At the r²SCAN+rVV10 level, an unsupported 6-cation-layer (001) slab cleaved from ferroelectric o-ZrO₂ (Pca21) (c as the polar axis, 1×2 slab, 1 O²⁻ removed from the negative side and placed on the positive side in each 53 Å² cell) (remark: not checked against measurements; it may have no barrier to the lower form; only metastable) shows a magnitude of the lateral cation–anion polar displacement at the film's mid-thickness of 0.020 Å.